Compound	Symmetry	Case	Functional	Remark	Result
trigonal Cd2HgZn3Se6	P3m1	-	GLLB-SC	-	calculated direct band gap 0.854 eV
LT-TiPtGe	-	under biaxial strain of +0.5% in the (111) plane	DFT (PBEsol)	-	average volume per atom 17.4 Å3/atom
trigonal Mo4Cr4CN7	P3m1	under biaxial strain of +1% in the (0001) plane	MACE-MPA-0 (machine-learned potential)	-	average volume per atom 9.4 Å3/atom
orthorhombic ordered AlP0.25As0.75	Amm2	-	HSE06 hybrid DFT	-	calculated band gap 2.06 eV
D022 titanium trialuminide	-	uniaxial strain ε = -1.6% along [110]	r2SCAN meta-GGA	-	near-Fermi-level density of states (DOS, window half-width ≈ 0.2 eV) 0.390 states/eV per atom; mean Fermi velocity ⟨v_F⟩ 5.135 10⁵ m/s; energy relative to the unstrained structure 3.778 meV/atom; tension-positive uniaxial stress -4.835 GPa
monoclinic rhodium monosilicide	P21/c	-	optB86b-vdW	doubtful: the average over energy may be far from the value at the Fermi level itself, and can even change the other way	near-Fermi-level density of states (DOS, window half-width ≈ 0.2 eV) 0.098 states/eV per atom
rhombohedral Ti3AlO6	R3	fixed Ti3GaO6 cell	DFT (PBEsol)	-	magnetic moment 0.09 μB per atom
trigonal MgZnSSe	P3m1	under biaxial strain of +1% in the (0001) plane	HSE06@PBE	-	calculated direct band gap 2.573 eV
tetragonal ordered W0.5Mo0.5O3	P4/n	-	DFT (PBEsol)	-	average volume per atom 13.5 Å3/atom
cubic manganese monotelluride	Fm-3m	P = 3 GPa	PET-OMat-S (machine-learned potential)	-	relative enthalpy ΔH (vs. zincblende) -155.7 meV/atom
tetragonal tungsten(IV) oxide	P42/mnm	fixed SnO2 cell	PET-OMat-S (machine-learned potential)	without LO-TO splitting	highest-frequency Γ mode without LO–TO splitting 812 1/cm
Re3Te2Se2Br	-	sheet	HSE06@PBE	-	VBM depth below vacuum 6.25 eV